[DFT-PBEsol] ScInN2 (space group P4/mmm): cell volume per atom = 11.9 A^3/atom
[DFT-PBEsol] HfNb2CN2 (space group No. 12): cell volume per atom = 11.0 A^3/atom
[DFT-PBEsol] antifluorite Li2Te, at 6 gigapascals: low-frequency dielectric constant = 7.1
[DFT-PBE] Cu3Al (space group No. 123), uniaxial ε_[001] = -4.5%, ε⊥ = 0: near-Fermi-level density of states (DOS, window half-width ≈ 0.2 eV) = 0.296 states/eV per atom, average Fermi velocity = 10.10 10⁵ m/s
[DFT-PBEsol] B2 MgAg (space group Pm-3m), at 8 GPa: near-Fermi-level density of states (DOS, window half-width ≈ 0.2 eV) = 0.269 states/eV per atom, average Fermi velocity = 13.06 10⁵ m/s, melting temperature = 1501 K; vs experimental value: MgAg (Pm-3m) at ambient pressure: melting point 820 °C
[DFT-PBEsol] ordered Sn0.5Si0.5O2 (space group No. 4): harmonic average of the effective mass of holes over crystal directions = 4.577 m_0
[DFT-r2SCAN] D022 VAl3: average Fermi velocity = 2.275 10⁵ m/s
[DFT-r2SCAN] CrMoN2 (space group No. 164), +0.75% uniaxial strain parallel to [1-100]: near-Fermi-level density of states (DOS, window half-width ≈ 0.2 eV) = 0.631 states/eV per atom, average Fermi velocity = 4.614 10⁵ m/s
[DFT-PBEsol] GaAl2PAs2 (space group No. 156), -1% uniaxial strain parallel to [0001]: ⟨ε⊥⟩ = 0.210 %
[DFT-PBE] CrS2, two-dimensional crystal: ionisation energy = 5.86 eV
[DFT-PBEsol] CuMnVF6 (space group No. 102): near-Fermi-level density of states (DOS, window half-width ≈ 0.4 eV) = 0.529 states/eV per atom, spin polarisation in the vicinity of the Fermi level = 92.76 %, largest atomic spin magnetic moment = 4.090 μB
[DFT-PBEsol] NbVN2 (space group No. 8): near-Fermi-level density of states (DOS, window half-width ≈ 0.4 eV) = 0.183 states/eV per atom, energy relative to the Pmm2 ordering = -8.687 meV atom⁻¹